First-principles data

| formula | symmetry | method | result |
|---|---|---|---|
| Sc6Zn5Sn | Cmmm, #65 | r²SCAN | plasma energy ħω_p 2.77 eV; r.m.s. Fermi speed 2.64 ×10⁵ m/s; product of electrical resistivity ρ and carrier mean free path λ 19.4 ×10⁻¹⁶ Ω m²; smallest intraband plasma frequency 2.47 eV; largest principal plasma frequency 2.92 eV; best-axis ρλ 17.3 ×10⁻¹⁶ Ω m² |
| SbTe3 | Pmmm, #47 | r2SCAN+rVV10 | formation energy 0.03 eV atom⁻¹ |